r2SCAN meta-GGA predicts that Mn2PbSb in P-6m2 has a formation energy from the elements of -0.07 eV per atom. r2SCAN meta-GGA predicts that Na2TlBSe4 in I-4 has a formation energy from the elements of -0.65 eV per atom. r2SCAN+rVV10 predicts that Pd2SeSCl2 in Cm has a formation energy from the elements of -0.52 eV per atom. HSE06 hybrid DFT gives Li7O2N in R3m a formation energy from the elements of -1.18 eV per atom. r2SCAN meta-GGA gives Mn6Au2Sn in Fmmm a formation energy from the elements of -0.16 eV per atom. r2SCAN+rVV10 predicts that ThMn2BiN in Cmcm has a formation energy from the elements of -0.86 eV per atom. r2SCAN meta-GGA gives V4O7(OH) in Pm a formation energy from the elements of -2.47 eV per atom. r2SCAN+rVV10 predicts that NaRu4P4 in Cmmm has a formation energy from the elements of -0.60 eV per atom. GGA-PBE predicts that Li7SnGe in Cmmm has a formation energy from the elements of -0.35 eV per atom. r2SCAN+D4 gives La3SbO3F3 in R-3m a formation energy from the elements of -3.70 eV per atom. GGA-PBEsol gives Li2AuBi in F-43m a formation energy from the elements of -0.45 eV per atom. r2SCAN meta-GGA predicts that KTl in R3m has a formation energy from the elements of -0.14 eV per atom. Experiment gives KTl (Cmce) a formation enthalpy of -0.293 eV/atom (298 K).